Calculations on AlW3O8 [P-1] with r2SCAN+U yield an enthalpy of formation of -2.28 eV/atom.
Calculations on Ti2SnO6 [Pnnm] with r2SCAN yield an enthalpy of formation of -2.81 eV/atom.